| crystal | symmetry | method | colour CIELAB (L*) | colour CIELAB (a*) | colour CIELAB (b*) | colour CIELAB (C*) |
|---|---|---|---|---|---|---|
| intermetallic Y2Ag6Al | P-3m1, #164 | r2SCAN meta-GGA | 90 | -4 | 13 | 13 |
| Ca3Ni3Zn | Cmcm | r2SCAN meta-GGA | 77 | 1 | 0.00 | 1 |
| intermetallic CaZn2Ga4 | C2/m, #12 | r2SCAN meta-GGA | 86 | 1 | -3 | 3 |
| intermetallic HfAg2 | I4/mmm, #139 | r2SCAN meta-GGA | 78 | 0.00 | 2 | 2 |
| samarium nickel phosphide (SmNi2P2) | I4/mmm, #139 | r2SCAN meta-GGA | 73 | 1 | 2 | 2 |
| AsBaPRh2 | Cmcm, #63 | r2SCAN meta-GGA | 67 | 3 | 2 | 3 |
| AlCuGaMg3Y3 | P-6, #174 | r2SCAN meta-GGA | 83 | -5 | 7 | 8 |
| intermetallic YZr6Sn4 | R-3m, #166 | r2SCAN meta-GGA | 74 | 0.00 | 3 | 3 |